DFT results

Q: What does r²SCAN+rVV10 give for ordered In0.875Ga0.125Sb (F-43m)?
A: The volume is 33.9 A^3/atom.

Q: What does r²SCAN+rVV10 give for Sc4Bi3Te (Pmm2)?
A: The formation energy is -1.00 eV per atom.

Task: estimate the r²SCAN+rVV10 result for the (10-11) facet of AgAsS2 (R-3).
Answer: γ_surf 0.33 J/m²

Q: What does r²SCAN give for SrCa2WN4 (Pbca)?
A: The rigidity modulus is 40 GPa and the Young's modulus E is 103 GPa.

Q: What does r²SCAN+rVV10 give for Li4(OH)3Cl (P21/m)?
A: The magnetic moment is 0.00 μB per atom.

Q: What does r²SCAN give for the (10-12) facet of NiAs-type titanium monoantimonide (P63/mmc)?
A: The E_vac − EF is 4.12 eV.

Task: estimate the r²SCAN result for Sc6MgRu5 (Immm).
Answer: volume 17.0 A^3/atom

Q: What does HSE06+D3 give for HfSeS (P21/m)?
A: The magnetic moment is 0.00 μB per atom.